First-principles data

Crystal  Space group  Functional  Phonon free energy F_ph(50 K) [meV/atom]  Phonon free energy F_ph(100 K) [meV/atom]  Phonon free energy F_ph(200 K) [meV/atom]  Phonon free energy F_ph(298 K) [meV/atom]  Phonon free energy F_ph(600 K) [meV/atom]  Phonon free energy F_ph(1000 K) [meV/atom]
MnY2Te4  #227  r²SCAN+rVV10  20  13  -15  -54  -220  -499